## WN(001) [#62]
r2SCAN meta-GGA results
surface formation energy: 1.3 J m⁻²

## Cu3O4(210) [#225]
r2SCAN meta-GGA results
surface formation energy: 0.4 J m⁻²

## Mn2Nb5O4 [I4/mmm], (101) surface, no spin
r2SCAN meta-GGA results
surface formation energy: 2.4 J m⁻²

## Nb2V4O9(112) [#9]
r2SCAN meta-GGA results
surface formation energy: 1.4 J m⁻²